When Cs3Cr2Cl7 (I4/mmm) is calculated with hybrid DFT (HSE06), the calculated least direct gap is 1.20 eV.

We ran r²SCAN+U on Tl2Cu2NiF6 (C2/m) and found that its calculated least direct gap is 1.78 eV and its calculated band gap with spin-orbit coupling is 1.63 eV.